HSE06 run on As2Se3 (C2) finished: theoretical minimum direct energy gap = 1.47 eV; vs experiment: As2Se3 (phase not stated): smallest direct gap 2.0 eV (single crystal, 300 K, optical absorption)
r²SCAN+U run on Li2NiO3 (C2/m) finished: theoretical minimum direct energy gap = 1.93 eV
PBE run on Mg₂ZnNiO₄ (P4/mmm) finished: theoretical minimum direct energy gap = 1.32 eV
HSE06 run on Li₅SrBeN₃ (C2/m) finished: theoretical minimum direct energy gap = 1.88 eV
r²SCANh run on NaBaLa₃O₆ (R3̄c) finished: theoretical minimum direct energy gap = 4.76 eV, calculated density = 6.52 g cm⁻³
r²SCAN run on Lu₃ScO₆ (R3̄) finished: theoretical minimum direct energy gap = 4.77 eV
r²SCAN+rVV10 run on KGdGeS₄ (P2₁) finished: theoretical minimum direct energy gap = 2.79 eV
r²SCAN run on BaMg₂MnH₈ (P3̄m1) finished: theoretical minimum direct energy gap = 1.25 eV
HSE06 run on KFeBr₃ (Pnma) finished: theoretical minimum direct energy gap = 3.98 eV
HSE06 run on KCrSe (P4/nmm) finished: theoretical minimum direct energy gap = 0.42 eV
r²SCAN+rVV10 run on CaHgO₂ (R3̄m) finished: theoretical minimum direct energy gap = 3.26 eV
HSE06 run on SrCa(SO4)2 (Amm2) finished: theoretical minimum direct energy gap = 8.30 eV